Crystal & Space group & System & measured & Theory & Remark & Result \\
\hline
(100)-oriented Fe2La3N3P2 surface & I4/mmm, tetragonal & 5.6 Å slab & - & r2SCAN & doubtful: the cells may differ in a second way, such as a distortion that only some of them made, so their differences needn't come from the stated change & film thickness measured between the outermost atomic centers 3.890 Å \\
In7P3As4 & R3m, rhombohedral & neutral vacant In site (site 4 of 7), 42-atom supercell & - & LDA & doubtful: the moment doesn't fit the electron count, so bands are partly filled on this k-mesh & net spin magnetization integrated over the cell 0.637 μB; largest single-site spin moment (m_max) 0.096 μB \\
wurtzite zinc monosulfide & - & Pt-for-Zn substitution, 1 out of 18 & undoped ZnS (2H, P63mc): band gap = 3.91 eV (2 K, gap at Gamma) & r2SCAN & - & calculated largest energy gap near the Fermi level 1.267 eV; calculated highest occupied to lowest unoccupied eigenvalue gap 0.491 eV \\
FeRuAl6 & Pmn21 & - & - & SevenNet-0 (machine-learned potential) & - & cell volume per atom 16.4 Å³/atom \\
wurtz-stannite CZSiS & - & Pb-for-Zn substitution, 1 out of 4 & - & PET-OMat-S (machine-learned potential) & - & energy of substitution 1.23 eV \\
(100)-oriented BiLaO3 surface & Pnma, orthorhombic & 12.9 Å slab & - & PBEsol & - & ionization energy 5.34 eV \\
ordered Sc3.5Ga1.5N & Cmmm, orthorhombic & neutral Ga-on-N antisite, 24-atom supercell & - & r2SCAN & - & average displacement of first-nearest-neighbor atoms away from the defect site 0.035 Å; maximum displacement of a host atom from its unrelaxed position 0.641 Å \\
(100)-oriented Mo3W2Nb2 surface & C2/m, monoclinic & 5.0 Å slab & - & HSE03+SOC & - & calculated band-gap energy 0.00 eV \\
Ga5Rh6Sc & Cmmm, orthorhombic & - & - & HSE06 & - & calculated band-gap energy 0.00 eV \\
Pt3Bi2Se2 & I213 & P substituting for Se, 1 in 8 & - & r2SCAN & - & cell parameter a 8.599 Å; mean distance between the dopant and its 3 nearest neighbours 2.280 Å; relative change in volume per atom -0.316 % \\
Nb13Ti3 & Amm2, orthorhombic & - & - & PBEsol & - & electronic DOS in a window of about ±0.4 eV centered on the Fermi energy 1.495 states/eV per atom \\
MoVC & P3m1, trigonal & - & - & PBEsol & - & electronic DOS in a window of about ±0.4 eV centered on the Fermi energy 0.492 states/eV per atom \\
Ir3Nb & Pm-3m, cubic & - & - & BEEF-vdW & - & electronic DOS in a window of about ±0.4 eV centered on the Fermi energy 0.451 states/eV per atom \\
trisilver arsenate & P-43n, cubic & - & - & r2SCAN & - & electronic DOS in a window of about ±0.4 eV centered on the Fermi energy 0.252 states/eV per atom \\
VNbLu2O8 & I-4m2, tetragonal & - & - & HSE06 & - & calculated band-gap energy 5.05 eV \\
(11-20)-oriented BiCuSr surface & P-6m2, hexagonal & 13.6 Å slab & - & r2SCAN+rVV10+SOC & - & calculated band-gap energy 0.00 eV \\
Cd2MgTe3 & Cm, monoclinic & - & - & r2SCAN & - & cell parameter a 17.10 Å; length of lattice vector b 4.616 Å; c-axis length 10.97 Å \\
BaSr2AlO4F & I4/mcm & Y substituting for Sr, 1 in 8 & - & PBEsol & doubtful: the moment doesn't fit the electron count, so bands are partly filled on this k-mesh & net spin magnetization integrated over the cell 0.651 μB; largest single-site spin moment (m_max) 0.125 μB \\
ZnPtSr & P4/nmm, tetragonal & - & - & PBEsol & - & bulk modulus 62 GPa \\
CuFr2F6 & Fm-3m, cubic & - & - & r2SCAN & doubtful: the cells may differ in a second way, such as a distortion that only some of them made, so their differences needn't come from the stated change & electronic DOS in a window of about ±0.4 eV centered on the Fermi energy 0.312 states/eV per atom \\
(110)-oriented zirconium(IV) oxide surface & C2/m, monoclinic & 9.0 Å slab & ZrO2 (phase not stated): electron affinity = 2.5 eV & HISS+SOC & - & CBM depth below vacuum 2.11 eV \\
Ga4PAs2Sb & Amm2, orthorhombic & neutral vacant Ga site (next to 2 As and 2 Sb), 32-atom supercell, referenced to the pure elements & - & PBEsol & - & E_form 1.60 eV \\
La5AsP3Sb & Cm, monoclinic & - & - & PBEsol & - & electronic DOS in a window of about ±0.4 eV centered on the Fermi energy 0.227 states/eV per atom; La5P4Sb–La5As4Sb mixing energy (C2/m endmembers as reference) 1.793 meV/atom \\
(100)-oriented cobalt phosphosulphide surface & Pmn2_1, orthorhombic & 13.4 Å slab & - & r2SCAN & - & vacuum work function 5.06 eV \\
B6P3AsSb2 & Cm, monoclinic & neutral As-on-B antisite (next to 1 P), 36-atom supercell, referenced to the pure elements & - & r2SCAN+SOC & - & E_form 3.68 eV \\
(010)-oriented zirconium(IV) telluride surface & C2/m, monoclinic & 3.9 Å slab & - & r2SCAN+SOC & doubtful: it includes the strain energy of another functional's geometry & surface energy γ 0.36 J m-2 \\
RuTiScLiO6 & P2_1, monoclinic & - & - & SevenNet-l3i5 (machine-learned potential) & - & cell volume per atom 10.4 Å³/atom \\
rhombohedral diantimony tritelluride & R-3m, rhombohedral & Y-for-Sb substitution, 1 out of 14 & undoped Sb2Te3 (R-3m): band gap = 0.3 eV (300 K) & r2SCAN+rVV10 & - & calculated largest energy gap near the Fermi level 0.617 eV; calculated highest occupied to lowest unoccupied eigenvalue gap 0.617 eV \\
(110)-oriented Al5Co4Ir surface & P4/mmm, tetragonal & 4.1 Å slab & - & r2SCAN & - & surface energy γ 2.50 J m-2 \\
D019 InNi3 & - & Ag-for-Ni substitution, x_Ag = 5.56% & - & r2SCAN & - & electronic DOS in a window of about ±0.4 eV centered on the Fermi energy 0.830 states/eV per atom; largest single-site spin moment (m_max) 0.386 μB \\
(001)-oriented AgLaCaSe3 surface & P2_1/m, monoclinic & 17.9 Å slab & - & OFR2 & doubtful: it includes the strain energy of another functional's geometry & surface energy γ 0.42 J m-2 \\
BaNi3Zn2 & P6/mmm & Ga substituting for Zn, 25% Ga & - & WC+SOC & - & electronic DOS in a window of about ±0.4 eV centered on the Fermi energy 0.511 states/eV per atom \\